With r2SCAN, we obtain for Pd2AlO6 in Cmmm, #65 a net moment of 0.1 μB per atom.
Calculations on LiBa2Sn in Pnma, #62 with r2SCAN yield a largest atomic moment of 0.06 μB, a magnetisation of 0.00 T, a size of the spin polarisation at Fermi level of 0.00 % and a lead of parallel spins over the best other order of -36 meV per magnetic atom.
Calculations on Ti3H in P-3m1, #164 with r2SCAN yield an energy of formation of -0.2 eV per atom.
With r2SCAN, we obtain for ThGeO in Cmcm a bulk modulus of 126 GPa.
With PBEsol, we obtain for Ti2ReN4 in P4/nmm a bulk modulus of 261 GPa.
With r2SCAN, we obtain for NaLi2As in Fm-3m, #225 an electronic permittivity by r2SCAN of 6.73.
With r2SCAN+U, we obtain for PtTi11O24 in Pmm2, #25 a net moment of 0.0 μB per atom.
With rev-vdW-DF2, we obtain for TiNb6MoO20 in Pm, #6 a density of 4.36 g/cm³ and an energy above competing phases of 41 meV/atom.